Calculated properties

1. TiCl$_{4}$ on GaN(10$\bar{1}$0) where each outermost Ga holds one NH$_{2}$ and each outermost N holds one H, coverage 1.01 per nm², intact: r²SCAN+rVV10 net atoms-in-molecules (Bader) charge on the adsorbate -0.24 e, ΔE$_{vac}$ on adsorption 1.83 eV
2. Ni(CH3CH(CH3)NCHCHNC(CH3)CH3)(iPr-dad) adsorbed on Ni/Si-terminated NiSi(111) precovered with 13.0 Si per nm², 1.54 nm² cell, iPr-dad: 1,4-diisopropyl-1,4-diazabutadiene: rev-vdW-DF2 (remark: the surface itself rearranges; the search may have missed a lower arrangement of the layer) net QTAIM charge on the adsorbate -2.10 e, ΔΦ$_{ads}$ -1.09 eV, highest-frequency harmonic mode of the adsorbate 3057 cm-1
3. SF6 adsorbed on a free monolayer of MoS2, coverage 0.72 per nm², intact: r²SCAN+rVV10 net atoms-in-molecules (Bader) charge on the adsorbate -0.02 e, ΔE$_{vac}$ on adsorption -0.03 eV
4. CoCp2 adsorbed on Mo(110), with half a layer of O in threefold hollows (2×1), coverage 0.89 per nm², intact: r²SCAN+rVV10 net atoms-in-molecules (Bader) charge on the adsorbate 0.50 e, change in work function on adsorption (ΔΦ) -2.22 eV, absolute Hirshfeld spin moment of the adsorbate 0.34 Bohr magnetons
5. CH3C(O)NC adsorbed on Ni(111): rev-vdW-DF2 net QTAIM charge on the adsorbate -0.63 e, work function change upon adsorption at one adsorbate per 0.85 nm² -0.64 eV, highest-frequency harmonic mode of the adsorbate 3069 cm-1
6. CH2CHCH2 adsorbed on Si-terminated MnP-type RhSi(011) (axes b < a < c): rev-vdW-DF2 net QTAIM charge on the adsorbate -0.65 e, work function change upon adsorption at one adsorbate per 1.58 nm² -0.43 eV, highest-frequency harmonic mode of the adsorbate 3064 cm-1
7. RhO(hfac)* on Rh(211), hfac: hexafluoroacetylacetonate: rev-vdW-DF2 net QTAIM charge on the adsorbate -1.36 e, work function change upon adsorption at one adsorbate per 1.78 nm² 0.47 eV, highest-frequency harmonic mode of the adsorbate 3028 cm-1
8. AlHMe2 adsorbed on Si(100)-(2×1), with one Cl on each dimer atom, coverage 0.85 per nm², intact: r²SCAN+rVV10 (remark: at best metastable, as a reacted form is lower in r2SCAN+rVV10) net atoms-in-molecules (Bader) charge on the adsorbate 0.07 e, ΔE$_{vac}$ on adsorption -0.02 eV